face-centered cubic lead was studied in EAM (force field), where its K0 equals 50 GPa. In the lab, it shows a bulk modulus of 45.8 GPa.

Within r²SCAN, boron thiophosphate (I-4, No. 82) is found to have an average electron effective mass of 1.95 mₑ.